rhombohedral H$_{3}$SI [R3m]; DFT-r2SCAN; electronic permittivity by r2SCAN 4.31
orthorhombic AlNaTe$_{2}$ [Pna2$_{1}$]; DFT-r2SCAN; electronic permittivity by r2SCAN 5.68
normal spinel dilithium tetrachlorozincate; DFT-r2SCAN; electronic permittivity by r2SCAN 3.00
orthorhombic SnCs$_{2}$F$_{4}$ [Fmm2]; DFT-r2SCAN; electronic permittivity by r2SCAN 2.45
boric oxide-I; DFT-r2SCAN; electronic permittivity by r2SCAN 2.69
orthorhombic VAgCaO$_{4}$ [Cmcm]; DFT-r2SCAN; electronic permittivity by r2SCAN 4.08
orthorhombic Ac$_{2}$O$_{2}$Te [Amm2]; DFT-r2SCAN; electronic permittivity by r2SCAN 5.14
Cd(NO$_3$)Br [P2$_1$, No. 4]; DFT-r2SCAN; electronic permittivity by r2SCAN 3.40
monoclinic LiCs$_{2}$PS$_{4}$ [C2]; DFT-r2SCAN; electronic permittivity by r2SCAN 3.23
Sr2AlSbO6 [Fm-3m]; DFT-r2SCAN; electronic permittivity by r2SCAN 3.64
Li3NbO4 [C2]; DFT-r2SCAN; electronic permittivity by r2SCAN 4.07
rhombohedral Cr$_{2}$PbRb$_{2}$O$_{8}$ [R$\bar{3}$m]; DFT-r2SCAN; electronic permittivity by r2SCAN 3.67